[LAK + Landauer transport] boron at the Σ11 [1-10](113) symmetrical tilt grain boundary in body-centered cubic molybdenum, interstitial, 3.04 solute atoms per nm² (remark: the same calculation in r2SCAN missed its lab check on pure metals' clean boundaries; may not be converged): additional specific resistance due to the solute = 0.093 fΩ m², RA product = 1.00 fΩ m², 1 − T̄ (T̄ = mean electron transmission probability) = 54.1 %, Landauer G/A = 0.5395 ×10¹⁵ S/m²